{"formula": "dissociation of adsorbed CH3C(C)CC(CH2)CH2 into adsorbed CH3C(C)CC(CH)CH2 and H on Ru(10-15)", "xc": "rev-vdW-DF2", "breaking C-H bond distance at the TS [Å]": 1.67, "magnitude of the imaginary frequency at the transition state in the rigid-slab approximation [1/cm]": 858, "q_Bader(ads) at the TS [e]": -1.29, "ZPE correction to the forward barrier [eV]": -0.13}
{"formula": "dissociation of adsorbed CHCHO into adsorbed CCHO and H on Mo(321)", "xc": "rev-vdW-DF2", "breaking C-H bond distance at the TS [Å]": 1.43, "magnitude of the imaginary frequency at the transition state in the rigid-slab approximation [1/cm]": 688, "q_Bader(ads) at the TS [e]": -1.55, "ZPE correction to the forward barrier [eV]": -0.16}
{"formula": "CH3CH(a) → CH3C(a) + H(a) on the Si-terminated (111) face of NiSi2", "xc": "rev-vdW-DF2", "breaking C-H bond distance at the TS [Å]": 1.86, "magnitude of the imaginary frequency at the transition state in the rigid-slab approximation [1/cm]": 819, "q_Bader(ads) at the TS [e]": -1.32, "ZPE correction to the forward barrier [eV]": -0.16}
{"formula": "the reaction CH3C(CH)NCCHN* → CH3C(C)NCCHN* + H* on Al/Co-terminated CoAl(110)", "xc": "rev-vdW-DF2", "breaking C-H bond distance at the TS [Å]": 1.57, "magnitude of the imaginary frequency at the transition state in the rigid-slab approximation [1/cm]": 637, "q_Bader(ads) at the TS [e]": -2.47, "ZPE correction to the forward barrier [eV]": -0.15}
{"formula": "dissociation of adsorbed CH4 into adsorbed CH3 and H on the Ni/Si-terminated NiSi(111) surface", "xc": "rev-vdW-DF2", "breaking C-H bond distance at the TS [Å]": 1.42, "magnitude of the imaginary frequency at the transition state in the rigid-slab approximation [1/cm]": 1239, "q_Bader(ads) at the TS [e]": -0.30, "ZPE correction to the forward barrier [eV]": -0.13}
{"formula": "reaction EtCpH* → (EtCp)* + H* on Ni-terminated δ-Ni2Si(100) (axes b < a < c)", "case": "EtCpH: 1-ethylcyclopentadiene", "xc": "rev-vdW-DF2", "breaking C-H bond distance at the TS [Å]": 1.43, "magnitude of the imaginary frequency at the transition state in the rigid-slab approximation [1/cm]": 730, "q_Bader(ads) at the TS [e]": -0.21, "ZPE correction to the forward barrier [eV]": -0.17}
{"formula": "dissociation of adsorbed CCCHCHCHCHCHO into adsorbed CCCHCHCHCHCO and H on Cu(111)", "xc": "rev-vdW-DF2", "breaking C-H bond distance at the TS [Å]": 1.80, "magnitude of the imaginary frequency at the transition state in the rigid-slab approximation [1/cm]": 540, "q_Bader(ads) at the TS [e]": -0.99, "ZPE correction to the forward barrier [eV]": -0.21}
{"formula": "*CH3OH → *CH2OH + *H on Rh(111) predosed with chlorine to 7.0 atoms nm⁻²", "case": "periodic surface cell of 1.01 square nanometres", "xc": "rev-vdW-DF2", "breaking C-H bond distance at the TS [Å]": 1.54, "magnitude of the imaginary frequency at the transition state in the rigid-slab approximation [1/cm]": 896, "q_Bader(ads) at the TS [e]": 0.13, "ZPE correction to the forward barrier [eV]": -0.16}
{"formula": "elementary step CH3CC* + O* → CH2CC* + OH* on Ni(111)", "xc": "rev-vdW-DF2", "breaking C-H bond distance at the TS [Å]": 1.49, "r(H···O) of the newly forming bond in the transition structure [Å]": 1.17, "magnitude of the imaginary frequency at the transition state in the rigid-slab approximation [1/cm]": 1283, "q_Bader(ads) at the TS [e]": -1.20, "ZPE correction to the forward barrier [eV]": -0.16}
{"formula": "reaction cyclo[CH2CH2CHCHCH]* → CpH* + H* on Si-terminated MnP-type RhSi(011) (axes b < a < c)", "xc": "rev-vdW-DF2", "breaking C-H bond distance at the TS [Å]": 1.70, "magnitude of the imaginary frequency at the transition state in the rigid-slab approximation [1/cm]": 679, "q_Bader(ads) at the TS [e]": -0.96, "ZPE correction to the forward barrier [eV]": -0.15}
{"formula": "CHNH(a) → CNH(a) + H(a) on the Si-terminated (10-12) face of TaSi2", "xc": "rev-vdW-DF2", "remark": "the surface itself rearranges", "breaking C-H bond distance at the TS [Å]": 1.67, "magnitude of the imaginary frequency at the transition state in the rigid-slab approximation [1/cm]": 914, "q_Bader(ads) at the TS [e]": -1.45, "ZPE correction to the forward barrier [eV]": -0.17}
{"formula": "reaction chd* → cyclo[CH2CHCHCHCHCH]* + H* on Ru/Si-terminated CsCl-type RuSi(110)", "case": "chd: 1,3-cyclohexadiene", "xc": "rev-vdW-DF2", "breaking C-H bond distance at the TS [Å]": 1.65, "magnitude of the imaginary frequency at the transition state in the rigid-slab approximation [1/cm]": 847, "q_Bader(ads) at the TS [e]": -0.26, "ZPE correction to the forward barrier [eV]": -0.22}
{"formula": "cyclo[CCHCHCHCH]* + * → cyclo[CCCHCHCH]* + H* on CoSi(100) (Co/Si-terminated)", "xc": "rev-vdW-DF2", "breaking C-H bond distance at the TS [Å]": 1.80, "magnitude of the imaginary frequency at the transition state in the rigid-slab approximation [1/cm]": 542, "q_Bader(ads) at the TS [e]": -1.73, "ZPE correction to the forward barrier [eV]": -0.20}
{"formula": "decomposition of adsorbed CH3CH(CH3)CH3 to adsorbed CH3C(CH3)CH3 and adsorbed H on the nitrogen-terminated (10-11) face of ε-TaN", "xc": "rev-vdW-DF2", "breaking C-H bond distance at the TS [Å]": 1.51, "magnitude of the imaginary frequency at the transition state in the rigid-slab approximation [1/cm]": 945, "q_Bader(ads) at the TS [e]": -0.40, "ZPE correction to the forward barrier [eV]": -0.16}
{"formula": "the reaction CHCHCC(C)O* + O* → CCHCC(C)O* + OH* on Ir(211)", "xc": "rev-vdW-DF2", "breaking C-H bond distance at the TS [Å]": 1.33, "r(H···O) of the newly forming bond in the transition structure [Å]": 1.35, "magnitude of the imaginary frequency at the transition state in the rigid-slab approximation [1/cm]": 1505, "q_Bader(ads) at the TS [e]": -1.47, "ZPE correction to the forward barrier [eV]": -0.15}
{"formula": "the reaction CH2C* + O* → CHC* + OH* on Pt(111)", "xc": "rev-vdW-DF2", "breaking C-H bond distance at the TS [Å]": 1.41, "r(H···O) of the newly forming bond in the transition structure [Å]": 1.21, "magnitude of the imaginary frequency at the transition state in the rigid-slab approximation [1/cm]": 1329, "q_Bader(ads) at the TS [e]": -0.71, "ZPE correction to the forward barrier [eV]": -0.17}